Simulation summary

| crystal | symmetry | theory | volume [Å³ per atom] |
|---|---|---|---|
| NaCu2 | #227 | PET-OMat-S (machine-learned potential) | 16 |